Task: estimate the GFN1-xTB (tight binding) result for Ge4Si3C (R3m).
Answer: density of states within about 0.2 eV of the Fermi level 0.107 states/eV per atom